Mg2HfO4 (magnesium hafnium oxide) (No. 12) by r²SCAN => electron density-of-states effective mass 0.58 mₑ, 300 K effective density of conduction-band states NC 1.1e+19 per cm³, energy offset of the second conduction band from the first 1.18 eV, effective mass of holes 1.1 mₑ, mh* (DOS) 1.6 mₑ, Nv at room temperature 5.3e+19 per cm³